Within r²SCAN+rVV10, the etch step (*Ge)(*GeH)(*Si)SiF + HF(g) + H2O(g) → (*Ge)(*GeH)SiF2 + *SiH + H2O(g) (HF breaking the Si-Si back bond, with H2O as the proton's relay) on (2×1)-reconstructed Si0.5Ge0.5(100) surface with each dimer atom terminated by one hydrogen atom (at the Si that starts bonded to F at 1.61, Si at 2.36, Ge at 2.40 and Ge at 2.46 Å, whose 2.36 Å bond breaks, 1.22 nm² cell) (remark: one random arrangement of the alloy) is found to have a zero-point correction to the activation barrier (from the adsorbed state) of -0.05 eV, a zero-point correction to the transition-state energy (relative to the separated reactants) of 0.11 eV, a zero-point correction to the co-adsorption energy of both molecules before reaction of 0.16 eV and a zero-point correction to the reaction energy (from the separated reactants to the separated products) of 0.02 eV. The etch step (*NH)(*O)2SiF + CH3F(g) → (*NH)(*O)SiF2 + *OCH3 (CH3F breaking the Si-O back bond; NH in place of one of the site's O neighbours) on SiO2(101) surface in the α-cristobalite phase with a silanol number of 4.9 OH/nm² (single silanols) (1.63 nm² cell) was studied in r²SCAN+rVV10, where its zero-point correction to the activation barrier (from the adsorbed state) equals -0.06 eV, its zero-point correction to the transition-state energy (relative to the separated reactants) equals -0.01 eV, its zero-point correction to the adsorption energy before reaction equals 0.04 eV and its zero-point correction to the reaction energy (from the separated reactants to the product) equals 0.10 eV. The reaction Cl* + H* → HCl(g) (recombinative desorption; both atoms leave one Si atom) with both atoms from the first of two neighbouring top atoms that aren't dimerised (SiH-Cl and SiH-H) on otherwise H-covered Si(001)-2×1, strained by −3.0% in its plane (2.22 nm² cell) was studied in r²SCAN+rVV10, where its zero-point correction to the activation barrier equals -0.12 eV and its zero-point correction to the reaction energy (to the separated products) equals -0.08 eV. Within r²SCAN+rVV10, the etch step (*N)2(*NH)SiBr + HF(g) + H2O(g) → (*N)2SiBrF···*NH2 + H2O(g) (HF adding across the Si-N back bond (to *NH), with H2O as the proton's relay) on (0001)-oriented β-Si3N4 covered by NH2 and NH species at respective areal densities of 6.0 and 6.0 per nm² (1.50 nm² cell) is found to have a zero-point correction to the activation barrier (from the adsorbed state) of -0.11 eV, a zero-point correction to the transition-state energy (relative to the separated reactants) of 0.07 eV and a zero-point correction to the co-adsorption energy of both molecules before reaction of 0.18 eV. Within r²SCAN+rVV10, the reaction H(g) + Cl* → HCl(g) (abstraction by a radical) at a surface Si atom on Cl/Si(001)-(2×1) with one subsurface C atom under the active site (2.36 nm² cell) is found to have a zero-point correction to the activation barrier (from the adsorbed state) of -0.01 eV, a zero-point correction to the transition-state energy (relative to the separated reactants) of 0.02 eV, a zero-point correction to the adsorption energy before reaction of 0.03 eV and a zero-point correction to the reaction energy (from the separated reactants to the separated products) of 0.13 eV. The reaction Al(CH3)3(g) → Al(CH3)2* + CH3* (dissociative adsorption; Al(CH3)2 goes to the Ga rest atom and CH3 to the Ga adatom) at an adatom and the nearest rest atom (bare Ga and bare Ga) on clean GaN(0001)-2×2 with Ga adatoms (1.05 nm² cell) was studied in r²SCAN+rVV10 (remark: the saddle covers only a later part of the step), where its zero-point correction to the activation barrier (from the start of the path) equals -0.01 eV and its zero-point correction to the transition-state energy (relative to the separated reactants) equals 0.01 eV. The reaction NH2* + H* → NH3(g) (recombinative desorption) at two neighbouring top atoms (Al-NH2 and Ga-H) on otherwise H-covered GaN(0001) (H on three top atoms in four, 1.05 nm² cell) was studied in r²SCAN+rVV10, where its zero-point correction to the activation barrier equals -0.04 eV and its zero-point correction to the reaction energy (to the separated products) equals 0.01 eV. Within r²SCAN+rVV10, the reaction PH3(g) → PH2* + H* (dissociative adsorption; PH2 goes to the Ge atom and H to the P atom) at the two atoms of one dimer (bare Ge and bare P) on clean Ge(001) 2×1 (2.56 nm² cell) (remark: the adsorbed state is at another site) is found to have a zero-point correction to the activation barrier (from the adsorbed state) of -0.11 eV and a zero-point correction to the adsorption energy before reaction of 0.08 eV. The etch step *HfCl3 + HF(g) → *HfCl3-F + H (on 1 O) (HF splitting its H-F bond) on chlorinated monoclinic HfO2(-111), with 2.3 terminal Cl and 6.9 bridging Cl per nm² (1.31 nm² cell) was studied in r²SCAN+rVV10 (remark: includes the strain of a crowded layer), where its zero-point correction to the activation barrier (from the adsorbed state) equals -0.06 eV, its zero-point correction to the transition-state energy (relative to the separated reactants) equals 0.00 eV, its zero-point correction to the adsorption energy before reaction equals 0.06 eV and its zero-point correction to the reaction energy (from the separated reactants to the product) equals 0.10 eV. The etch step *OH + *OH → *O + H2O(g) (H2O forming from OH and a neighbouring OH; once the site has reacted with 2 HBr) on clean MgO(100) surface (1.41 nm² cell) was studied in r²SCAN+rVV10 (remark: the initial surface may have a lower form; the saddle covers only a later part of the step), where its zero-point correction to the activation barrier equals -0.05 eV. Within r²SCAN+rVV10, the etch step (*Ge)2GeBr2 + HBr(g) → (*Ge)GeBr3 + *GeH (HBr breaking the Ge-Ge back bond; once the site has reacted with 1 Br2) on Ge(111), with one Br on each top Ge atom (1.25 nm² cell) (remark: an adsorbed atom starts beneath the surface; includes the strain of a crowded layer; other bonds change too; the saddle covers only a later part of the step) is found to have a zero-point correction to the activation barrier (from the start of the path) of -0.04 eV and a zero-point correction to the transition-state energy (relative to the separated reactants) of -0.02 eV. Within r²SCAN+rVV10, the reaction AsH3(g) + Cl* → AsH2* + HCl(g) (exchange with a surface group; the molecule's H atom bonds to the surface group's Cl atom, and the rest of the molecule stays on the surface) at a surface In atom on otherwise clean (2×4)-reconstructed (001) surface of InP with mixed dimers (a neighbouring P bears H, 2.77 nm² cell) is found to have a zero-point correction to the activation barrier (from the adsorbed state) of -0.06 eV, a zero-point correction to the transition-state energy (relative to the separated reactants) of -0.02 eV, a zero-point correction to the adsorption energy before reaction of 0.04 eV and a zero-point correction to the reaction energy (from the separated reactants to the separated products) of -0.03 eV.